crystal  case  functional  Zr–O(ligand carboxyl) bond distance (mean) [Å]  average zirconium–alcohol OH bond length [Å]  mean Zr–O(hydroxido) bond length [Å]  d_avg(Zr–OH₂) [Å]  number of hydrogen bonds accepted from the solute by outer-shell water molecules  number of H-bonds accepted from outer-shell waters
Zr(C2H3O3)(OH)(H2O)5²⁺ (aq)  dodecahedral, singlet, ligand bound by 1 alcohol OH and 1 carboxyl O, protonated at coordinated alcohol O; ligand, in any protonation state: glycolate  B3LYP-D4/C-PCM with 12 explicit outer waters  2.169  2.343  2.037  2.269  11  3